DFT results

We ran LAK on r2SCAN geometries on an O atom (bonded to 3 In; 3.32 Å from the defect) at an O vacancy (charge 0; the missing O was bonded to 2 In and 2 Zn; nearest metals In at 1.8 Å, Zn at 1.8 Å, Zn at 2.5 Å, In at 2.7 Å and Zn at 3.1 Å) in amorphous In-Zn-O with In:Zn = 1:2 (remark: such values missed their lab check; a learned potential made the glass; the sign means little, as η is near 1) and found that its ¹⁷O quadrupolar coupling constant C_Q is 3.49 MHz.
When the aqueous cleavage of the Si-N bond of Si(OSiH3)(NH2)2-NHSiH3 (a cluster model of silicon oxynitride) by two HF (3 further explicit waters, etchant at 1 mol/L, its parts already together, associative path) is calculated with LC-ωPBE-D3(BJ)/SMD//B3LYP-D4 (remark: this method missed its lab check), the G(INT3, adduct) − G(separated reactants) at 25 °C is -61.8 kJ/mol, the ΔG(TS4) vs. separated reactants (2 H transfers, 25 °C) is -51.8 kJ/mol, the Gibbs free energy of the fourth intermediate (adduct) relative to the separated reactants at 25 °C is -76.0 kJ/mol, the Gibbs free energy of the fifth transition state (2 H transfers) relative to the separated reactants at 25 °C is -57.2 kJ/mol, the G_rel of the 5th intermediate (adduct, T = 25 °C, referenced to separated reactants) is -91.0 kJ/mol and the Gibbs energy ΔG of transition state 6 (silicon–nitrogen bond cleavage) at 25 °C referenced to the reactants at infinite separation is -65.7 kJ/mol.
We ran r2SCAN+rVV10 on a hexagonal wurtzite Ga0.67Sc0.33N(0001) slab between the Si-terminated (111) surfaces of two CoSi2 electrodes shorted together (8 cation planes thick, ordered alloy with zigzag chains of the rarer cation, fluorite-type CoSi2 strained to fit the film, abrupt single-domain model, at the interface that the polarization points away from) (remark: not checked against measurements) and found that its areal number density of film Ga to electrode Si contacts is 1.2 per nm², its minimum d(Ga–Si) across the interface (film Ga, electrode Si) is 2.55 Å, its average Ga(film)–Si(electrode) bond length is 2.55 Å, its areal number density of film Sc to electrode Co contacts is 3.5 per nm², its minimum d(Sc–Co) across the interface (film Sc, electrode Co) is 2.73 Å and its average Sc(film)–Co(electrode) bond length is 2.81 Å.
When heavily doped Si (Fd-3m) with O substituting for 0.781% of the host atoms (3.9×10²⁰ cm⁻³) (periodic array of neutral dopants, at the undoped r2SCAN lattice, site symmetry mm2, no spin-orbit coupling) is calculated with r2SCAN meta-GGA (remark: not checked against measurements), the doping-induced valence band edge shift (aligned at the host cores) is -0.039 eV, the unfolded weight at the valence band edge Ev is 89 %, the VBM weight on O is 0.6 %, the CBM shift upon doping, with host-core alignment is 0.006 eV, the unfolded spectral weight of the conduction band minimum is 93 % and the CBM weight on O is 0.6 %.
We ran rev-vdW-DF2 on the CH3CH(CH3)CH3 adsorbate on the Al/Ru-terminated RuAl(110) facet (remark: this method missed its lab check) and found that its binding energy to the surface (negative if bound) is -0.58 eV and its E_f (vs. CH4(g), H2(g)) is 1.31 eV.
We ran RPBE on grain boundary diffusion of Mn along the Σ5 (310)[001] symmetric tilt grain boundary in fcc Ir (remark: the same calculation in r2SCAN missed its lab check) and found that its energy of substitutional Mn relative to the lowest-energy Mn configuration there is 0.00 eV and its energy penalty for Mn as an interstitial or interstitialcy relative to its most stable state there is 0.85 eV.
When a loss peak (mostly the O-H stretch of hydrogen-bonded OH bonded to two Hf) in the infrared difference spectrum (after less before, reacting groups only, field normal to the surface, 20 cm-1 line width) of the step O-H* + Ru(EtCp)(dmpd) → O-Ru(EtCp)* + Hdmpd (dmpd = 2,4-dimethylpentadienyl) on hydroxylated monoclinic HfO2(-111) with terminal and bridging OH densities of 2.3 and 2.3 nm⁻² respectively (1.3 nm² cell) is calculated with r2SCAN+rVV10 (remark: such values missed their lab check in r2SCAN+rVV10; the product may have lower forms), the harmonic vibrational frequency is 3112 1/cm.
We ran r2SCAN+rVV10 on the band of the rock of CH3 bonded to O (mixed with the O-C stretch of CH3 bonded to O; 5 modes per cell) at the reacting site after the step O-H* + O-Hf(OMe)3* → (O)2Hf(OMe)2* + MeOH (earlier: Hf(OMe)4 monomer binds at O-H and loses OMe as MeOH) on a-SiO2 with 4.1 surface OH sites per nm² (1.5 nm² cell) (remark: such values missed their lab check in r2SCAN+rVV10; one small patch, and a learned potential made the glass; the product may have lower forms) and found that its minimum harmonic wavenumber among the band's modes is 1168 1/cm and its upper end of the band's harmonic frequency range is 1195 1/cm.
We ran RPBE on rescaled r2SCAN geometries on a free-standing 0.73 nm thick (001) film of HfSi2 (hafnium disilicide) (#63) (4 atomic layers) and found that its electronic density of states at the Fermi energy, N(EF) is 0.376 states/(eV atom).
We ran r2SCAN meta-GGA on vacancy-mediated potassium diffusion in Os (osmium) (#194) (on Os's site, paired with a vacancy of Os) (remark: not checked against measurements) and found that its activation energy for migration within the (001) plane is 3.36 eV, its upper limit on the migration energy for diffusion in all three dimensions is 3.50 eV, its E_saddle,max (solute hops) − E_min (solute–vacancy pair) is 3.36 eV and its Eb(solute–vacancy), with Eb > 0 for attraction is 1.73 eV.
When SiH(CH3)3 + CH3CH2OH → Si(CH3)3(OCH2CH3) + H2 (gas-phase protonolysis) is calculated with ωB97X-D3(BJ), the ΔSr(T = 298 K, P = 1 bar) is -40.1 J/(mol K) and the ΔZPVE from reactants to products is -19.0 kJ/mol.
We ran RPBE//rev-vdW-DF2 on the reaction H2* + F* → HF* + H* on Si-terminated HfSi(210) (axes b < c < a) (remark: not checked against measurements) and found that its energy of reaction with all species adsorbed separately is 1.32 eV.
We ran HSE06 on r2SCAN geometries on an O atom (bonded to 3 In and 1 Ga; 3.76 Å from the defect) at an O vacancy (charge 0; the missing O was bonded to 4 In; nearest metals In at 1.4 Å, In at 2.1 Å, In at 2.2 Å, In at 2.5 Å and In at 3.8 Å) in amorphous 10:1:1 indium-gallium-zinc oxide (remark: such values missed their lab check; a learned potential made the glass; it may ionize in a larger cell) and found that its ¹⁷O quadrupolar coupling constant C_Q is -2.16 MHz.
We ran PBEsol (partly with r2SCAN force constants) + T-matrix on substitutional iron on the silicon site in 3C-silicon carbide (#216) (charge +2, 2 unpaired electrons) (remark: not checked against measurements; the defect's scattering is probably a little low; a charged defect's resonance can depend on the cell's size; leaves out scattering by the defect's spin or reorientation; from a small supercell, whose images affect the defect strongly) and found that its lowest resonance frequency in phonon scattering from the phase shifts, including broad resonances is 6.9 THz.
When an O atom (bonded to 3 Ga; 2.89 Å from the defect) (the higher in coupling of 2 such) at interstitial H (charge -1; as a hydroxyl; nearest metals Ga at 2.3 Å, Zn at 2.4 Å, Ga at 2.6 Å, Ga at 3.1 Å and Zn at 3.2 Å) in amorphous Ga-Zn-O with Ga:Zn = 5:1 is calculated with HSE06 on r2SCAN geometries (remark: such values missed their lab check; a learned potential made the glass; metals trap two of the electrons), the ¹⁷O quadrupolar coupling constant C_Q is 5.82 MHz.
When an O atom (bonded to 3 Al at 1.75 to 1.88 Å; 4.2 Å from the defect's centre; 5.3 Å into the amorphous Al2O3 from the other interface) at interstitial H (charge +1; 5.1 Å into the amorphous Al2O3 from the interface) in a stack of amorphous Al2O3 on amorphous SiO2 is calculated with PBEsol ΔSCF on HSE06 geometries (remark: atoms' shifts narrowly missed their lab check; one small model of the interface; includes a wider rearrangement of the stack), the O 1s core-level shift (CLS) referenced to the same atom in the defect-free cell is 0.38 eV, the O 1s initial-state shift referenced to the same atom without the defect is 0.36 eV and the ΔEB^final(O 1s), screening term only, vs. the same atom without the defect is 0.02 eV.
When the reaction Zr-O + CH3OH → Zr-OCH3 + H-O of one molecule with one Zr-O bond in amorphous ZrO2 network (at one 2.13 Å bond picked as typical, with the attacked Zr bonded to 6 O, and the leaving O to 3 Zr at angles of 110° and 143° to the bond) is calculated with r2SCAN+rVV10 (remark: this method missed its lab check on reaction energies; a learned potential made the glass; other bonds change too; the search is unsure in glasses with a metal; the molecule splits at another bond first; the attacked bond doesn't fully break), the reaction Gibbs energy at 25 °C and 1 bar partial pressure of each gas is 2.83 eV, the reaction Gibbs energy at 400 °C and 1 bar partial pressure of each gas is 3.64 eV and the reaction Gibbs energy at 900 °C and 1 bar partial pressure of each gas is 4.68 eV.
When Sb on Si's site next to a vacancy of Si in zinc-blende SiGe (F-43m) (an ordered alloy, net spin 0 μB at charge +1 and 1 μB at charge 0) is calculated with HSE06 hybrid DFT (remark: the same atoms are lower as another defect; the spin is unsure), the (0/1+) thermodynamic transition level above the valence band edge is 0.25 eV and the (0/1+) thermodynamic transition level below the conduction band edge is 0.84 eV.
When the etch step *GeCl2 + HCl(g) → *GeCl2-Cl + H (on 1 O) (HCl splitting its H-Cl bond; once the site has reacted with 2 HCl) on bare rutile GeO2(110) slab (1.07 nm² cell) is calculated with r2SCAN+rVV10 (remark: not checked against measurements; sensitive to the slab's thickness), the activation energy Ea with respect to the adsorbed reactant state is 1.18 eV, the transition-state energy relative to the separated reactants is 0.63 eV and the overall barrier height (largest energy of any state relative to any preceding state) is 1.18 eV.
When one additional O atom incorporated in an amorphous TiB2 matrix (in one cell, at the highest saddle of the easiest endless path, with nearby atoms B 1.75, Ti 2.00, Ti 2.02, Ti 2.02 Å away) is calculated with r2SCAN meta-GGA (remark: a learned potential made the glass), the lowest (imaginary) vibrational frequency of O in the frozen host, of three modes is 199 1/cm, the intermediate of the three vibrational eigenfrequencies of the O atom in a static host is 394 1/cm and the highest of the three O vibrational frequencies with host atoms fixed is 555 1/cm.
We ran DFT-LDA on Zn/O co-substituted wurtzite AlN (4.17% of cation sites Zn, 4.17% of anion sites O) (stress-free, one quasi-random Al46Zn2N46O2 cell, uniform polarization reversal through the layered hexagonal structure) (remark: the same calculation in r2SCAN+rVV10 missed its lab check; real films switch at far lower fields) and found that its intrinsic switching field from the maximum slope of the energy path, forward is 28.0 MV/cm and its Ec (intrinsic, max. path slope, backward) is 28.1 MV/cm.
When one impact of a neutral 5 eV Cl atom on monolayer WS2 (incident along the normal, aimed at a point 0.1 Å from the highest W atom, on a line that passes 1.77 Å from S at the top and 1.80 Å from S at the top, slab at 0 K) is calculated with r2SCAN molecular dynamics (remark: not checked against measurements; one trajectory, not a mean), the number of substrate bonds left broken is 0.00.
When Mn_5 on clean RuO2(110) (lowest flat-lying form) is calculated with DFT (PBEsol) (remark: the slab's magnetism may be an artefact), the shortest Mn-Mn distance in the cluster is 2.51 Å, the d_min to surface O is 1.79 Å, the Bader net charge on the supported cluster (positive = electron-deficient) is 4.64 e, the μ_spin(cluster), Hirshfeld is 4.8 μB and the binding energy of the cluster to the surface, relative to the free cluster in the same frozen geometry (positive if bound) is 15.93 eV.
When an As vacancy in the interface region of Al2O3 on As-terminated In0.5Ga0.5As(001) (3.8 Å into the In0.5Ga0.5As from interface 1, the upper As-terminated (001) face of In0.5Ga0.5As against Al2O3, at a site bonded to 2 Ga + 2 In) is calculated with HSE06 hybrid DFT (remark: one site in one model), the total spin magnetic moment (q = -1) is 0.00 μB and the minimum Ga-In distance across the vacancy (q = -1) is 2.69 Å.